First-principles data

Q: What does r²SCAN give for CdPb3Te4 in R-3m, rhombohedral?
A: The electron effective mass is 0.14 mₑ.

Task: estimate the PBE+D3(BJ) result for an orthorhombic CuSrO2(001) slab (7.8 Å slab).
Answer: surface formation energy 1.04 J/m^2